Simulation summary

Compound	Symmetry	System	Functional	Remark	Result
cubic SrTiO3	Pm-3m	Mo substituting for Ti, 1 in 8	DFT-PBEsol	doubtful: the moment doesn't fit the electron count, so bands are partly filled on this k-mesh	M_tot per cell 1.333 μ_B; maximum atom-resolved spin moment 0.467 μ_B
M-type gadolinium tantalate	-	lanthanum substitutional on gadolinium, 1/4 substitution	DFT-PBEsol	-	M_tot per cell 21 μ_B; maximum atom-resolved spin moment 6.875 μ_B
orthorhombic manganese germanium nitride	-	aluminum substitutional on germanium, 1/8 substitution	SOGGA11	doubtful	M_tot per cell 0.001 μ_B; maximum atom-resolved spin moment 3.965 μ_B
CaLa₂HfO₆ (calcium lanthanum hafnium oxide)	R3	antimony substitutional on hafnium, 1/4 substitution	TASK	-	M_tot per cell 0.998 μ_B; maximum atom-resolved spin moment 0.288 μ_B
double perovskite Ba₂MgUO₆	-	neutral antisite magnesium on the uranium sublattice, 40-atom simulation cell	DFT-PBEsol	-	M_tot per cell 4 μ_B; maximum atom-resolved spin moment 0.393 μ_B
Ca₃MgO₄ (calcium magnesium oxide)	Pmmm	nitrogen substitutional on oxygen (site 2 of 3), 1/16 substitution	r2SCAN+D3(BJ)	-	M_tot per cell 1 μ_B; maximum atom-resolved spin moment 0.797 μ_B
spinel nickel germanate	-	selenium substitutional on nickel, 12.5% Se substitution	r2SCAN+rVV10	-	M_tot per cell 14 μ_B; maximum atom-resolved spin moment 1.687 μ_B
CrAuF₆ (chromium gold fluoride)	R3̄	cadmium substitutional on chromium, 1/4 substitution	DFT (r2SCAN)	-	M_tot per cell 6 μ_B; maximum atom-resolved spin moment 1.879 μ_B
In₃Ga₅Se₆S₂	Pm	silicon substitutional on gallium (site 4 of 5), 1/10 substitution	r2SCAN+D3(BJ)-ATM	doubtful	M_tot per cell 0.111 μ_B; maximum atom-resolved spin moment 0.018 μ_B
Nb₂Pt₃S₆Se₄	P3m1	chromium substitutional on niobium (next to 6 S), 1/6 substitution	r2SCAN+rVV10	doubtful	M_tot per cell 2.085 μ_B
zinc silicate-V	-	boron substitutional on silicon, 1/4 substitution	DFT-PBEsol	doubtful	M_tot per cell 0.500 μ_B; maximum atom-resolved spin moment 0.068 μ_B
strontium metasilicate	Pm3̄m	titanium substitutional on strontium, 1/8 substitution	DFT-PBEsol	-	M_tot per cell 1.926 μ_B; maximum atom-resolved spin moment 1.358 μ_B
Au₂BrI	Cmme	cobalt substitutional on gold (6-fold site), 1/16 substitution	OFR2	-	M_tot per cell 1.999 μ_B; maximum atom-resolved spin moment 1.903 μ_B
TaWV₂S₈ (tantalum tungsten vanadium sulfide)	Pmm2	aluminum substitutional on vanadium (site 1 of 2), 1/4 substitution	rVV10	doubtful	M_tot per cell 0.554 μ_B
Cd₂ZnS₂Te	P3m1	neutral cadmium monovacancy (site 1 of 4), 36-atom simulation cell	OFR2	doubtful	M_tot per cell 0.277 μ_B; maximum atom-resolved spin moment 0.035 μ_B
Mn₂Al₅ intermetallic	R3̄m	vanadium substitutional on manganese, 1/8 substitution	DFT (r2SCAN)	doubtful	M_tot per cell 18.41 μ_B